Fe1 Hf5 Sb2 in I4/mcm, #140 by DFT-r2SCAN → field gradient Vzz (Fe) 2.56 ×10²¹ V/m², field gradient's asymmetry (Fe) 0.00, field gradient Vzz (Sb) 14.2 ×10²¹ V/m², field gradient's asymmetry (Sb) 0.81, quadrupole coupling size (Sb) 186 MHz, highest NQR line (Sb) 50.7 MHz
C1 Co2 Sc1 Si1 in Cmcm, #63 by DFT-r2SCAN → field gradient Vzz (Sc) 1.22 ×10²¹ V/m², field gradient's asymmetry (Sc) 0.73, quadrupole coupling size (Sc) 6.47 MHz, highest NQR line (Sc) 1.31 MHz, field gradient Vzz (Co) 4.39 ×10²¹ V/m², field gradient's asymmetry (Co) 0.27